Computed values

crystal; space group; method; formation energy [eV/atom]
ZrAl4C4; P-3m1, No. 164; r2SCAN meta-GGA; -0.4
ReAlGe; I4mm, No. 107; r2SCAN meta-GGA; -0.3